- In4NP3 [Pmm2, orthorhombic]: DFT (PBEsol) mean atomic volume 23 Å³/atom
- TiGeSi2O8 [P3, trigonal]: r2SCAN meta-GGA (remark: doubtful) mh* (harmonic average over directions) 2.122 m₀
- MgSnF6 [P312, trigonal]: WC (remark: doubtful) mh* (harmonic average over directions) 4.034 m₀
- Cs3RbRhO4 [Cm, monoclinic], under +1.8% shear between [010] and [100]: M08-HX largest single-site spin moment (m_max) 1.929 μB
- MgGa2SnN4 [Pmm2, orthorhombic]: HSE12 calculated band gap 2.1 eV
- Nb2TiMo [P4/mmm, tetragonal], with the lattice vectors of Nb2WMo: PBEsol+DMFT largest screened d-shell local moment in the paramagnetic phase 0.243 μB, largest instantaneous d-shell moment m_inst 1.748 μB, quasiparticle mass renormalisation 1.156
- Ta2NbRu3 [P4/mmm, tetragonal], at 10 GPa: SCAN average DOS within approximately ±0.2 eV of the Fermi level 0.666 states/eV per atom
- URhGa5 [P4/mmm, tetragonal]: r2SCAN meta-GGA (remark: without LO-TO splitting) highest Γ-point phonon frequency 251 1/cm
- CuScS2 [P-4m2, tetragonal]: r2SCAN meta-GGA volumetric mass density 3.426 g/cc, average nearest-neighbour interatomic distance 2.358 Å, a-axis length 3.972 Å, c-axis lattice parameter 5.304 Å, average nearest-neighbor distance at the 4-coordinate Sc site 2.453 Å
- GeC [P3m1], at 2 GPa: HISS calculated minimum vertical band gap 4.935 eV
- MnFe11Ir4 [Pm-3m, cubic], +1.6% biaxial strain parallel to (001), zero out-of-plane strain: DFT (PBEsol) average DOS within approximately ±0.4 eV of the Fermi level 0.955 states/eV per atom, spin polarization ratio near the Fermi energy 9.47 %, largest single-site spin moment (m_max) 2.679 μB, strain energy per atom 7.999 meV per atom, direction-averaged in-plane stress σip (positive for tension) 6.905 GPa
- YPd5Se [P4/mmm, tetragonal]: DFT (PBEsol) mean atomic volume 17 Å³/atom
- Ba2SrCaS4 [Cmmm]: HSE06 hybrid DFT volumetric mass density 3.745 g/cc, average nearest-neighbour interatomic distance 3.058 Å
- AcCuF6 [R-3m, rhombohedral]: TASK (remark: not the ground state; doubtful) mh* (harmonic average over directions) 1.651 m₀
- Hf6TiMnPd4 [I4mm, tetragonal]: r2SCAN meta-GGA (remark: not the ground state; doubtful) calculated band gap 0.0 eV
- Hf3Rh2PdAl3 [P-62m, hexagonal], biaxially strained by -1% in the (0001) plane: r2SCAN meta-GGA strain component in the direction normal to (0001) 1.589 %
- NiAg [Pmma, orthorhombic]: r2SCAN+SOC calculated band gap 0.0 eV
- KInC2O6 [R-3, rhombohedral]: r2SCAN meta-GGA (remark: doubtful) electron effective mass m* 0.91 m₀
- Nb3Te [Pm-3n, cubic]: HSE06 hybrid DFT E_f -0.3 eV per atom
- Pb2Hg2SeTe3 [P-4m2]: LAK mh* (harmonic average over directions) 0.481 m₀
- Ag3Pd5 [Imm2, orthorhombic]: HSE06 hybrid DFT (remark: doubtful: it includes the strain energy of another functional's geometry) E_f -0.1 eV per atom
- Hf2Mn2N [Cmmm, orthorhombic], with the lattice vectors of Hf2Ti2N: optB86b-vdW net magnetic moment μ 1.0 μ_B/atom
- FeCoPdNi [P2/m, monoclinic], +1% biaxial strain parallel to (001), zero out-of-plane strain: EAM (force field) strain energy per atom 2.738 meV per atom, direction-averaged in-plane stress σip (positive for tension) 3.473 GPa
- O1-NiO2 [P-3m1], +1.6% uniaxial strain along [1-100]: HSE06+D3 (remark: doubtful) mh* (harmonic average over directions) 1.803 m₀